When [Sn(H2PO4)(OH)3(H2O)2](aq) (octahedral, singlet, ligand bound by 1 phosphoryl O, protonated at phosphoryl O ×2; ligand, in any protonation state: phosphate) is calculated with ωB97M-V/SMD//B3LYP-D4 with no outer waters, the Wiberg bond order from Sn to the ligand's phosphoryl O is 0.45, the lowest Sn–OH Wiberg bond index is 0.57, the greatest Wiberg bond index from Sn to a hydroxido ligand is 0.66, the smallest Wiberg bond order among the Sn–OH2 bonds is 0.30 and the greatest Sn–Ow Wiberg index among the water ligands is 0.31.